compound	space group	system	functional	remark	result
monoclinic GeTe3Zn	Pm, monoclinic	-	revTPSS	doubtful: it includes the strain energy of another functional's geometry	enthalpy of formation -0.07 eV per atom
trigonal titanium molybdenum nitride TiMoN2	P-3m1, trigonal	(10-10) face, 12.3-Å-thick slab	r²SCAN+SOC	-	vacuum work function 3.78 eV
hexagonal intermetallic La3Sc	P63/mmc, hexagonal	(0001) face, 8.5-Å-thick slab	GGA-PBE	-	DOS within ~0.2 eV of EF 1.822 states/eV per atom
B2 rubidium chloride	-	(110) face, 13.7-Å-thick slab	GGA-PBEsol	-	valence band maximum below the vacuum level 5.49 eV
A15 trimolybdenum silicide	Pm-3n, cubic	Ga-for-Si substitution, 1 out of 8	GGA-PBEsol	-	substitutional energy 0.60 eV
WC-type MoN	P-6m2	(11-20) surface, 8.6 Å film	AM05	doubtful	density of states at the Fermi energy 0.604 states/eV per atom
monoclinic silver indium bismuth oxide Ag3In2BiO6	C2/m, monoclinic	-	MACE-MPA-0+D3(BJ) (machine-learned potential)	-	enthalpy of formation -1.10 eV per atom
monoclinic As3In5P2	Cm, monoclinic	neutral vacant In site (site 5 of 5), simulation box of 30 atoms	GGA-PBEsol	doubtful	total magnetic moment per cell 1 μB